- amorphous SiO2 film surface with an areal OH density of 4.1/nm², Hf(NO3)4 adsorbed on a full inhibitor layer of bis(dimethylamino)dimethylsilane (bound by SiMe2(NMe2)2 + H* → SiC4H12N* + C2H7N; 2.1 per nm²), less one molecule per cell,, supercell area of 1.45 nm²: r²SCAN+rVV10 (remark: one patch of a glass that a learned potential made; the reference layer relaxed to a lower form; the slab has a lower form) minimum O(molecule)–Si(surface) distance 3.03 Å, Δz of the precursor's Hf from the undisturbed layer's top heavy atom, positive above it -0.7 Å, net molecular charge in the adsorbed state (Bader partitioning) -0.05 e
- amorphous InGaZnO_x (In/Ga/Zn molar ratio 1/1/2), Ga atom (bonded to 4 O; 2.60 Å from the defect) at interstitial H (charge +1; as a hydroxyl; nearest metals Ga at 2.4 Å, Ga at 2.6 Å, In at 2.8 Å, Zn at 3.1 Å and In at 3.3 Å): r2SCAN (remark: such values missed their lab check; a learned potential made the glass) gallium-71 quadrupolar coupling C_Q -18.9 MHz, quadrupolar asymmetry 0.52
- superlattice of alternating (111) layers of rock-salt SrO and BaO, (m, n) = (2, 1) cation planes, relaxed to stress σ = 0, SG P-3m1, pc axes a ≤ b ≤ c, single domain, T = 0 K, const. strain: PBEsol (remark: not checked against measurements) relative permittivity perpendicular to the layers, evaluated between ±1 MV/cm 28.6, ΔP⊥ at an out-of-plane field of 1 MV/cm 2.44 μC cm⁻², energy storage density at 1 MV/cm perpendicular to the layers 1.24 J/cm³
- single Hf atom on freestanding InSe monolayer with one Se vacancy in the top Se layer: RPBE on r²SCAN+rVV10 geometries (remark: not checked against measurements; may not be converged; the atom pulls one of the sheet's from its place; the highest hop lies on one face, not in the crossing; a lower state that displaces an atom of the sheet isn't counted) permeation barrier across the sheet, referenced to the lowest-energy site 1.30 eV
- amorphous Al2O3 film surface with an areal OH density of 7.2/nm², reaction [C4H9O3P]H* + Ru(EtCp)2 → [C4H9O3P]Ru(EtCp)* + EtCpH (Ru(EtCp)2 = bis(ethylcyclopentadienyl)ruthenium) at a full inhibitor layer of butylphosphonic acid (bound by BuPO3H2 + OH* → PC4H10O3* + H2O; 5.4 per nm²), supercell area of 1.11 nm²: r²SCAN+rVV10 (remark: not checked against measurements; one patch of a glass that a learned potential made; the reference layer relaxed to a lower form; the separated products may be too high; the slab has a lower form) reaction energy between isolated reactants and isolated products 2.65 eV
- amorphous InGaZnO_x (In/Ga/Zn molar ratio 5/1/6), Zn atom (neighbours O at 1.89, 1.92 and 1.95 Å; nearest metal Zn at 2.77 Å; 1.81 Å from the defect) at an O vacancy (charge +1; the missing O was bonded to 1 In, 1 Ga and 2 Zn; nearest metals Zn at 1.8 Å, Zn at 1.8 Å, In at 2.6 Å, Ga at 2.9 Å and Zn at 3.5 Å): r2SCAN (remark: not checked against measurements; a learned potential made the glass; it may ionize in a larger cell; the isotropic part lacks core polarization; this form is never the stable one in HSE06) Fermi contact term a_iso for ⁶⁷Zn 169 MHz, principal ⁶⁷Zn hyperfine coupling constant of smallest magnitude 159 MHz, intermediate-magnitude principal value of the ⁶⁷Zn hyperfine tensor 161 MHz, ⁶⁷Zn hyperfine principal value (largest in magnitude) 187 MHz
- clean NiAl(110), surface Al atom (bonded to 6 Ni and 3 Al, and to O and C of the adsorbate; 0.1 Å above the adsorbate-free surface's top heavy atom; one of 2 alike) beside intact adsorbed Mo(CO)6, θ = 1.08 nm⁻²: r²SCAN+rVV10 (remark: at best metastable, as a reacted form is lower) minimum bond distance r_min(Al–Ni) 2.40 Å, maximum Al–Ni bond length 2.59 Å, shortest Al–Al bond 2.80 Å, length of the longest aluminum–aluminum bond 2.99 Å, substrate–adsorbate bond distance d(Al–O) 1.98 Å, substrate–adsorbate bond distance d(Al–C) 2.31 Å
- one oxygen atom introduced into the amorphous Ru37Ta37N26 structure, in one cell, at the most stable site, with nearby atoms Ru 2.04, Ta 2.05, Ta 2.11, Ta 2.12 Å away: r2SCAN (remark: a learned potential made the glass) frequency of the lowest of three localized O vibrations with the host held fixed 460 cm^-1, intermediate of the three vibrational eigenfrequencies of the O atom in a static host 505 cm^-1, frequency of the highest of three localized O vibrations with the host held fixed 541 cm^-1
- electron ionization of gaseous MoF(OH) with neutral loss of MoF to leave OH⁺ and 2 free electrons: PBE0-D3(BJ)//ωB97X-D3(BJ) (remark: not checked against measurements) thermochemical reaction threshold ΔE(0 K) 17.02 eV
- ferroelectric LiNbO3 (space group R3c), B on Li's site: r2SCAN unpaired electron number in the q = +2 state 0.0, unpaired electron number in the q = +1 state 1
- amorphous InGaZnO4 (a-InGaZnO4), Ga atom (bonded to 4 O; 3.71 Å from the defect) at an O vacancy holding two H (charge +2; as one H on metal and a hydroxyl; the missing O was bonded to 3 In and 1 Ga; nearest metals In at 2.1 Å, In at 2.2 Å, Ga at 2.3 Å, In at 2.4 Å and Ga at 3.4 Å): r2SCAN (remark: such values missed their lab check; a learned potential made the glass) gallium-71 quadrupolar coupling C_Q -18.9 MHz, quadrupolar asymmetry 0.41
- hydrogenated amorphous silicon nitride (a-SiN:H, 20 at.% H, Si44N62H26 supercell), one CO molecule, bottleneck in one glass cell, ring composition 9 Si + 9 N, center-to-nearest-atom distance 1.87 Å in the unperturbed host, shortest contact r(C···H) = 1.84 Å: r²SCAN+rVV10 (remark: not checked against measurements; the glass is a bond-switching model; for the intact gas, which may also react with the glass) activation energy for permeation, from the gas phase to the top of the easiest path through the glass 0.97 eV, ETS − E_min for diffusion (TS: highest point of the easiest path through the glass, min: lowest-energy site) 1.42 eV, zero-point vibrational energy correction to the permeation barrier height 0.06 eV